Calculated properties

When tetragonal LiCa₂PSe (space group P4/mmm) (-4.5% biaxial strain in the (001) plane) is calculated with r²SCAN, the atomic volume is 24.0 A^3/atom.

When rhombohedral LaCo₄Al₃ (space group R3̄m) is calculated with PBEsol, the formation energy per atom is -0.35 eV per atom.

When Si4Ge3Sn (space group R3m) is calculated with PET-OMat-S (machine-learned potential), the formation energy per atom is 0.08 eV per atom.

When orthorhombic Sr₂NiSi₃ (space group Pmm2) is calculated with r²SCAN, the atomic volume is 22.2 A^3/atom.